## rhombohedral ordered K₂.₅Li₀.₅Sb₀.₅As₀.₅ (space group R3m)
HSE06 results
volume: 35.4 A^3/atom